Ta$_2$WN$_3$ (space group #174), -2.25% uniaxial strain along [0001] by PBE → density of states within about 0.2 eV of the Fermi level 0.361 states/eV per atom, energy relative to the unstrained cell 9.125 meV/atom, uniaxial stress, positive in tension -11.56 GPa
CoBrCl, two-dimensional crystal, +1% biaxial strain in its plane by MACE-MPA-0 (machine-learned potential) → lowest optical phonon at the zone centre (negative if imaginary) 69.76 cm⁻¹
In$_2$SbAs (space group #115) by r2SCAN (remark: without LO-TO splitting) → highest zone-center phonon frequency 202 cm-1
Al$_8$Te$_3$Se$_3$S$_2$ (space group #6) by LDA → mean electron effective mass 0.56 m_e
InGaAlP$_3$ (space group #8) by r2SCAN → hole mass (harmonic mean over directions) 0.267 m_e
Pd$_3$AgCuIn (space group #187), at 2.5 GPa by PBEsol → volume 15 Å³/atom
Ni$_3$O$_4$ (space group #227), +3% biaxial strain in the (001) plane, other dimensions held by PBEsol → mean distance to the nearest neighbour 1.930 Å, shortest distance from O to its first shell of neighbours 1.926 Å, longest distance from O to its first shell of neighbours 1.965 Å
bismuth monoiodide (space group #194) by PBE (remark: doubtful) → density of states within about 0.2 eV of the Fermi level 1.056 states/eV per atom
TiCrAlC (space group #164) by PBEsol → density of states within about 0.2 eV of the Fermi level 0.475 states/eV per atom
GaVCSn (space group P3m1) by PET-OMat-S (machine-learned potential) → formation energy 0.4 eV/atom
GaAlNAs (space group Pmm2), -2% uniaxial strain along [001] by PBEsol → volume 16 Å³/atom
ZrMoSn$_2$S$_4$Se$_4$ (space group #156) by rev-vdW-DF2 → density 5.164 g/cm³, mean distance to the nearest neighbour 2.613 Å, lattice constant a 3.662 Å, lattice constant c 24.05 Å, mean distance from the Mo site to its 6 nearest neighbours 2.505 Å
Hf$_3$W$_3$Al$_2$C$_4$ (space group #164) by PET-OMat-S (machine-learned potential) → lowest optical phonon at the zone centre (negative if imaginary) 45.25 cm⁻¹
bcc indium by PBEsol+D3(BJ) → density of states within about 0.2 eV of the Fermi level 0.448 states/eV per atom, mean Fermi velocity 15.76 10⁵ m/s, elastic constant C11 50.36 GPa, elastic constant C12 56.32 GPa, elastic constant C44 14.05 GPa
AuZn$_2$ (space group #139), +1.5% uniaxial strain along [110] by PBEsol (remark: doubtful) → energy relative to the unstrained cell 1.182 meV/atom
Cs$_2$InAlH$_6$ (space group #225) by revTPSS → volume 17 Å³/atom
Pd$_3$AgCu$_2$Sn$_2$ (space group #6) by LDA → density of states within about 0.2 eV of the Fermi level 0.388 states/eV per atom
RbKNb$_2$O$_6$ (space group #38) by PBEsol → formation energy -2.6 eV/atom
hafnium nitride (space group #216) by PBEsol (remark: without LO-TO splitting) → highest zone-center phonon frequency 524 cm-1
CuO (space group P63mc) by r2SCAN → density of states within about 0.2 eV of the Fermi level 1.103 states/eV per atom, mean Fermi velocity 2.418 10⁵ m/s
Ge$_2$ZrHfO$_6$ (space group #25) by PBEsol → volume 14 Å³/atom
Cd4SeTe3 (space group P3m1), +1% biaxial strain in the (0001) plane by PBE → volume 36 Å³/atom
MgMn$_2$S$_4$ (space group #227) by LDA → density of states within about 0.4 eV of the Fermi level 0.681 states/eV per atom, spin polarisation near the Fermi level -87.40 %, largest spin moment on one atom 1.969 μB
copper(I) iodide, two-dimensional crystal, -3% uniaxial strain in its plane, at right angles to a shortest lattice vector by PBE → electron affinity 2.7 eV